HSE06 run on TlAuPSe2S (space group C2/m) finished: computed smallest valence-to-conduction band separation at the same k-point = 1.99 eV, computed Eg (with SOC) = 1.74 eV, computed spin-orbit-corrected direct band-gap energy = 1.94 eV
HSE06 run on Ca3GeTe4 (space group Pmn21) finished: computed smallest valence-to-conduction band separation at the same k-point = 2.03 eV, computed Eg (with SOC) = 1.87 eV, computed spin-orbit-corrected direct band-gap energy = 2.00 eV